Calculated properties

r²SCAN predicts that Cu2PdZn4 (I4/mmm) has an electronic density of states near the Fermi level (within about 0.2 eV) of 0.240 states/eV per atom.
HSE06 gives In3RhGa2 (Immm, no. 71) an electronic density of states near the Fermi level (within about 0.2 eV) of 0.309 states/eV per atom.
SOGGA gives HfNbC (R3m, no. 160) (lattice parameters set to TiNbC values) an electronic density of states near the Fermi level (within about 0.2 eV) of 0.610 states/eV per atom, an average v_F of 4.075 10⁵ m/s, a direction-averaged Drude plasma frequency of 5.051 eV, a bare in-plane plasma frequency ω_p,ab of 4.872 eV, a c-axis Drude plasma frequency of 5.391 eV and an orientation-averaged ρλ product of 9.789 10⁻¹⁶ Ω m².
PBEsol+SOC predicts that CaPr2S3 (P-3m1, no. 164) has an electronic density of states near the Fermi level (within about 0.2 eV) of 2.068 states/eV per atom, a maximum local spin moment of 2.027 μ_B and a largest orbital moment magnitude on any atom of 1.700 μ_B.
HSE06 predicts that Sr3Ga4 (Immm) has an electronic density of states near the Fermi level (within about 0.2 eV) of 0.465 states/eV per atom, a G_VRH of 22.49 GPa, an E_VRH of 55.24 GPa, a Poisson's ratio ν_H in the Hill approximation of 0.228, a longitudinal sound velocity v_l (polycrystalline) of 3.820 km s⁻¹ and a speed of sound (shear waves, polycrystal) of 2.267 km s⁻¹.
r²SCAN predicts that Cu2In (C2/c, no. 15) (biaxial ε_∥ = +1.2%, (010) plane) has an electronic density of states near the Fermi level (within about 0.2 eV) of 0.269 states/eV per atom, an E_strain of 2.183 meV per atom and a mean biaxial stress (tension positive) of 1.760 GPa.
GGA-PBEsol gives L21 VRu2Si (at 2.5 GPa) (remark: not the ground state) an electronic density of states near the Fermi level (within about 0.2 eV) of 0.833 states/eV per atom, an average v_F of 2.052 10⁵ m/s, a spin polarisation near the Fermi level of 68.70 % and a maximum local spin moment of 0.768 μ_B.
HSE06 predicts that TaNbFe (Imma) has an electronic density of states near the Fermi level (within about 0.2 eV) of 0.533 states/eV per atom.
LDA predicts that Ag2CdVTe4 (I-42m, no. 121) (uniaxial ε_[001] = -1.5%, ε_⊥ = 0) has an electronic density of states near the Fermi level (within about 0.2 eV) of 0.412 states/eV per atom, a spin polarisation near the Fermi level of 96.62 % and a maximum local spin moment of 1.141 μ_B.
r²SCAN predicts that W4C3 (R3m, no. 160) has an electronic density of states near the Fermi level (within about 0.2 eV) of 0.458 states/eV per atom.
HSE06 gives TiTaV2Ge2 (P4mm, no. 99) an electronic density of states near the Fermi level (within about 0.2 eV) of 0.278 states/eV per atom, a G_VRH of 72.63 GPa, an E_VRH of 193.4 GPa, a C11 of 246.2 GPa, a C12 of 215.9 GPa and a C13 of 102.2 GPa.
PBEsol+SOC predicts that YCuP2 (I-4m2, no. 119) has an electronic density of states near the Fermi level (within about 0.2 eV) of 0.276 states/eV per atom.
GGA-PBEsol predicts that ordered Hf0.5Zr0.5NbGe (I4mm, no. 107) has an electronic density of states near the Fermi level (within about 0.2 eV) of 0.494 states/eV per atom.
SCAN gives TiIrCo2 (P4/mmm, no. 123) (lattice parameters set to TiIrPt2 values) an electronic density of states near the Fermi level (within about 0.2 eV) of 0.494 states/eV per atom, an average v_F of 3.203 10⁵ m/s, a spin polarisation near the Fermi level of -54.22 % and a maximum local spin moment of 1.692 μ_B.
MS1 gives ZnZr3 (Pmm2, no. 25) (remark: doubtful: the average over energy may be far from the value at the Fermi level itself, and can even change the other way) an electronic density of states near the Fermi level (within about 0.2 eV) of 1.052 states/eV per atom.
optB88-vdW gives La3Zn2 (I4/mmm) an electronic density of states near the Fermi level (within about 0.2 eV) of 1.041 states/eV per atom.
LDA gives Sc2IrCu (Fm-3m, no. 225) (biaxial ε_∥ = +0.8%, (110) plane) an electronic density of states near the Fermi level (within about 0.2 eV) of 0.617 states/eV per atom and an average v_F of 4.703 10⁵ m/s.
LDA gives tellurium (Pm-3m, no. 221) (at 4.5 GPa) an electronic density of states near the Fermi level (within about 0.2 eV) of 0.511 states/eV per atom, an average v_F of 16.73 10⁵ m/s, a direction-averaged Drude plasma frequency of 11.42 eV and an orientation-averaged ρλ product of 6.346 10⁻¹⁶ Ω m².
r2SCAN+D3(BJ) gives Ag2ZnSn (I-4m2, no. 119) an electronic density of states near the Fermi level (within about 0.2 eV) of 0.326 states/eV per atom and an average v_F of 10.84 10⁵ m/s.
GGA-PBEsol predicts that TaTi3C2N2 (P-6m2, no. 187) has an electronic density of states near the Fermi level (within about 0.2 eV) of 0.377 states/eV per atom, a G_VRH of 156.5 GPa, an E_VRH of 397.8 GPa, a C11 of 555.4 GPa, a C12 of 163.6 GPa and a C13 of 138.9 GPa.
r²SCAN gives Ru5Ge (P2/m) (-1% uniaxial strain along [010]) an electronic density of states near the Fermi level (within about 0.2 eV) of 1.034 states/eV per atom, an E_strain of 1.050 meV per atom and an applied uniaxial stress (σ > 0 for tension) of -2.415 GPa.
HSE06 gives TaRu4CN4 (P3m1, no. 156) (lattice parameters set to TaMo4CN4 values) an electronic density of states near the Fermi level (within about 0.2 eV) of 0.540 states/eV per atom.
HSE03 gives La4Sc (R-3m, no. 166) (at 0.5 GPa) an electronic density of states near the Fermi level (within about 0.2 eV) of 1.245 states/eV per atom.
r2SCAN+rVV10+SOC gives Ta2AgPt5 (P4/mmm, no. 123) an electronic density of states near the Fermi level (within about 0.2 eV) of 0.324 states/eV per atom.